formula; symmetry; case; theory; remark; result
boron nitride; F-43m; Mg on the B site (Mg(B)), in the growth that favours it most, with chemical potentials relative to the elements of -0.85 eV for Mg and -1.6 eV for B; r2SCAN with HSE06 band edges + a polaron self-interaction correction; "not converged with the cell's size; not checked against measurements"; defect formation energy at the valence band maximum (q = 0) 6.07 eV
hexagonal lanthanum oxide; -; K at an interstitial site (K(i)), in the growth that favours it most, with chemical potentials relative to the elements of 0 eV for K; r2SCAN with HSE06 band edges; "a lower state may be missing; not checked against measurements"; "defect formation energy at the valence band maximum (q = +1) -0.53 eV; defect formation energy at the valence band maximum (q = 0) 4.43 eV; formation energy for E_F in the middle of the band gap 2.11 eV"
fluorite calcium fluoride; -; B on the F site (B(F)), in the growth that favours it most, with chemical potentials relative to the elements of -0.58 eV for B and -6.36 eV for F; r2SCAN with HSE06 band edges; not checked against measurements; "defect formation energy at the valence band maximum (q = +2) -6.47 eV; defect formation energy at the valence band maximum (q = +1) -0.48 eV; defect formation energy at the valence band maximum (q = 0) 5.82 eV; defect formation energy at the valence band maximum (q = -1) 12.72 eV; defect formation energy at the valence band maximum (q = -2) 21.62 eV"
zinc blende aluminum phosphide; F-43m; Ru at an interstitial site (Ru(i)), in the growth that favours it most, with chemical potentials relative to the elements of -0.7 eV for Ru; r2SCAN with HSE06 band edges; "a lower state may be missing; not checked against measurements"; "defect formation energy at the valence band maximum (q = +2) 0.64 eV; defect formation energy at the valence band maximum (q = +1) 1.57 eV; defect formation energy at the valence band maximum (q = 0) 3.02 eV; defect formation energy at the valence band maximum (q = -1) 5.15 eV; defect formation energy at the valence band maximum (q = -2) 7.23 eV; formation energy for E_F in the middle of the band gap 2.72 eV"
Al1 As4 In3; P-43m; C at an interstitial site (C(i)), an ordered alloy, in the growth that favours it most, with chemical potentials relative to the elements of 0 eV for C; r2SCAN+rVV10 with HSE06 band edges; "a lower state may be missing; the defect may not keep this charge in a larger cell; not checked against measurements"; defect formation energy at the valence band maximum (q = +3) 4.69 eV
rutile SnO2; P42/mnm; interstitial Na, in the growth that favours it most, with chemical potentials relative to the elements of -1.57 eV for Na; r2SCAN with HSE06 band edges; "a lower state may be missing; not checked against measurements"; "defect formation energy at the valence band maximum (q = +1) -0.68 eV; formation energy for E_F in the middle of the band gap 0.75 eV"
HZO; P2_1; La on the Hf site (La(Hf)), an ordered alloy, in the growth that favours it most, with chemical potentials relative to the elements of -8.08 eV for La and -9.21 eV for Hf; r2SCAN with HSE06 band edges; not checked against measurements; "defect formation energy at the valence band maximum (q = +1) 1.90 eV; defect formation energy at the valence band maximum (q = -1) 3.63 eV; formation energy for E_F in the middle of the band gap 0.77 eV"
indium gallium zinc oxide; R3m; Be on the In site (Be(In)), in the growth that favours it most, with chemical potentials relative to the elements of -4.85 eV for Be and -2.98 eV for In; r2SCAN with HSE06 band edges + a polaron self-interaction correction; not checked against measurements; defect formation energy at the valence band maximum (q = 0) 3.80 eV
zinc-blende ZnSe; F-43m; B on Zn's site, in the growth that favours it most, with chemical potentials relative to the elements of -0.17 eV for B and -1.4 eV for Zn; r2SCAN with HSE06 band edges; not checked against measurements; "defect formation energy at the valence band maximum (q = +1) 0.18 eV; defect formation energy at the valence band maximum (q = -1) 5.06 eV; formation energy for E_F in the middle of the band gap 1.39 eV"
zinc blende aluminum arsenide; -; Ge on the As site (Ge(As)), in the growth that favours it most, with chemical potentials relative to the elements of 0 eV for Ge and -1.25 eV for As; r2SCAN with HSE06 band edges + a polaron self-interaction correction; not checked against measurements; defect formation energy at the valence band maximum (q = 0) 0.99 eV
alpha-Al2O3; R-3c; Fe on Al's site, in the growth that favours it most, with chemical potentials relative to the elements of -0.74 eV for Fe and -4.77 eV for Al; r2SCAN with HSE06 band edges; "an unsure finite-size correction; not checked against measurements"; defect formation energy at the valence band maximum (q = -3) 21.17 eV
B-tantalum pentoxide; -; Pb on the Ta site (Pb(Ta)), in the growth that favours it most, with chemical potentials relative to the elements of -2.27 eV for Pb and -8.07 eV for Ta; r2SCAN with HSE06 band edges; not checked against measurements; "defect formation energy at the valence band maximum (q = +1) 3.58 eV; defect formation energy at the valence band maximum (q = -1) 4.91 eV; defect formation energy at the valence band maximum (q = -2) 8.42 eV; defect formation energy at the valence band maximum (q = -3) 11.50 eV; formation energy for E_F in the middle of the band gap 2.54 eV"
2H-MoS2; P63/mmc; interstitial W, with the pure elements as reservoirs; DFT-HSE06; "a lower state may be missing; a hybrid suits this metal reservoir poorly; not checked against measurements"; "defect formation energy at the valence band maximum (q = -1) 6.72 eV; defect formation energy at the valence band maximum (q = -2) 8.06 eV"
wurtzite beryllium oxide; -; As on the O site (As(O)), in the growth that favours it most, with chemical potentials relative to the elements of -0.3 eV for As and -5.85 eV for O; r2SCAN with HSE06 band edges; "an unsure finite-size correction; not converged with the cell's size; not checked against measurements"; defect formation energy at the valence band maximum (q = +5) -6.13 eV
wurtzite GaN; P63mc; interstitial Al, in the growth that favours it most, with chemical potentials relative to the elements of -1.96 eV for Al; r2SCAN with HSE06 band edges; "a lower state may be missing; not checked against measurements"; "defect formation energy at the valence band maximum (q = +2) 3.08 eV; defect formation energy at the valence band maximum (q = +1) 5.37 eV"
zinc blende gallium arsenide; F-43m; Sn on the Ga site (Sn(Ga)), in the growth that favours it most, with chemical potentials relative to the elements of -0.14 eV for Sn and -0.9 eV for Ga; r2SCAN with HSE06 band edges + a hydrogenic model with r2SCAN's band mass; not checked against measurements; defect formation energy at the valence band maximum (q = 0) 0.95 eV
sinoite (disilicon dinitride oxide); -; Sb on the Si site (Sb(Si)), with the pure elements as reservoirs; DFT-HSE06; "an unsure finite-size correction; not checked against measurements"; defect formation energy at the valence band maximum (q = -5) 34.48 eV
C-type yttrium oxide; -; Cu at an interstitial site (Cu(i)), in the growth that favours it most, with chemical potentials relative to the elements of 0 eV for Cu; r2SCAN with HSE06 band edges; "a lower state may be missing; not checked against measurements"; "defect formation energy at the valence band maximum (q = +3) -2.55 eV; defect formation energy at the valence band maximum (q = +2) -1.90 eV; defect formation energy at the valence band maximum (q = +1) -0.57 eV; formation energy for E_F in the middle of the band gap 2.26 eV"
tetragonal perovskite barium titanate; -; N on the O site (N(O)), on the 2c site with 2 Ti neighbours at a mean 1.99 Å, with the pure elements as reservoirs; DFT-HSE06; "the perfect host is probably unstable at 0 K; an unsure finite-size correction; not checked against measurements"; defect formation energy at the valence band maximum (q = +5) -1.35 eV
wurtzite cadmium sulfide; -; Al at an interstitial site (Al(i)), in the growth that favours it most, with chemical potentials relative to the elements of -0.9 eV for Al; r2SCAN+rVV10 with HSE06 band edges; "a lower state may be missing; the guest may have taken a host atom's site; an unsure finite-size correction; not checked against measurements"; "defect formation energy at the valence band maximum (q = +3) -2.37 eV; formation energy for E_F in the middle of the band gap 0.97 eV"
B20 ruthenium monosilicide; -; Ni at an interstitial site (Ni(i)), in the growth that favours it most, with chemical potentials relative to the elements of -0.26 eV for Ni; r2SCAN with HSE06 band edges; "an unsure finite-size correction; a lower state may be missing; the defect may not keep this charge in a larger cell; not checked against measurements"; "defect formation energy at the valence band maximum (q = +2) 3.12 eV; defect formation energy at the valence band maximum (q = +1) 3.04 eV"
LiNbO3-type lithium tantalate; -; Hf on the Li site (Hf(Li)), in the growth that favours it most, with chemical potentials relative to the elements of -2.6 eV for Hf and -1.49 eV for Li; r2SCAN with HSE06 band edges; not checked against measurements; "defect formation energy at the valence band maximum (q = +3) -11.73 eV; formation energy for E_F in the middle of the band gap -3.57 eV"
3C-SiC; F-43m; Sn on Si's site, in the growth that favours it most, with chemical potentials relative to the elements of 0 eV for Sn and -0.59 eV for Si; r2SCAN with HSE06 band edges; not checked against measurements; "defect formation energy at the valence band maximum (q = 0) 2.45 eV; formation energy for E_F in the middle of the band gap 2.45 eV"
α-Ga2O3; R-3c; Si on O's site, in the growth that favours it most, with chemical potentials relative to the elements of -2.39 eV for Si and -3.34 eV for O; r2SCAN with HSE06 band edges; not checked against measurements; "defect formation energy at the valence band maximum (q = +2) -0.07 eV; defect formation energy at the valence band maximum (q = 0) 7.98 eV; defect formation energy at the valence band maximum (q = -1) 12.77 eV; defect formation energy at the valence band maximum (q = -2) 17.25 eV"